Simulation summary

Nb at the Ru/TiN coincidence phase boundary, (0001) plane of Ru against the Ti-terminated (111) plane of TiN (substituting at the most open Ru lattice site, areal density one solute per 1.01 nm², 16:13 cell matching, rotation angle 13.9°, TiN in-plane strains of 0.3% and 0.3%) was studied in r²SCAN (remark: not checked against measurements; an idealized interface, with no sites tried inside the TiN), where its E_seg vs. substitutional solute in bulk Ru (E_seg < 0: segregation favored) equals 0.29 eV.
Within r²SCAN, Zr at the (11-23)[1-100] symmetric tilt grain boundary in hcp Ru (one solute atom per 0.83 nm²) (remark: this method missed its lab check) is found to have a segregation energy at the most stable site, relative to a substitutional site in bulk Ru (negative = favorable segregation) of -1.60 eV.
Al-doped Ru(0001)/bilayer graphene coincidence interface (interfacial area of 0.82 nm² per solute, 13:16 surface-cell matching, rotated 13.9°, strains of -1% and -1% applied to the graphene) was studied in RPBE+D4 (remark: not checked against measurements; an idealized interface, with no sites tried inside the graphene; its dispersion energy is unsure; its electronic state is unsure), where its segregation energy at the most stable site, relative to a substitutional site in bulk Ru (negative = favorable segregation) equals -0.93 eV.
Within r²SCAN, Pt at the coincidence interface of Ru(0001) with β-Si3N4(0001) (most compressed Ru site, solute density 1/1.58 nm⁻², coincidence cell 25:3, twist 30°, ε(Si3N4) = 2.6%, 2.6%) (remark: not checked against measurements; an idealized interface, with no sites tried inside the Si3N4) is found to have an E_seg vs. substitutional solute in bulk Ru (E_seg < 0: segregation favored) of 0.11 eV.